Simulation summary

## monoclinic HfS$_{3}$(001) on top of cubic SnTe(110)
r2SCAN+rVV10 results
W$_{sep}$: 0.28 J m⁻²
minimum interfacial distance: 3.42 Å
interface dipole: 0.24 eV

## cubic TaC(100) deposited on hexagonal Al$_{4}$SiC$_{4}$(10$\bar{1}$0)
r2SCAN+rVV10 with HSE06 band edges results
remark: this method failed a lab check: a barrier's change between two metals on one substrate
n-SBH: 0.70 eV
p-SBH: 1.24 eV